Computed values

| crystal | system | method | remark | result |
|---|---|---|---|---|
| initially clean Al(100) after adsorption of 12.6 I atoms per nm² | reaction 1/2 I2(g) → I(surface), 1.27 nm^2 surface supercell | r2SCAN+rVV10 | this method missed its lab check; a lower structure may exist; a rebuilt layer, which a real surface needn't reach | average reaction energy from zero to this coverage -1.30 eV; average reaction energy from 9.4 per nm² to this coverage -0.84 eV |
| initially clean Ru(10-10) after adsorption of 6.5 Cl atoms per nm² | reaction HCl(g) → Cl(surface) + 1/2 H2(g), 0.92 nm^2 surface supercell | RPBE//r2SCAN+rVV10 | r2SCAN+rVV10 missed its lab check; r2SCAN+rVV10's magnetism here may be an artefact | average reaction energy from zero to this coverage -1.03 eV |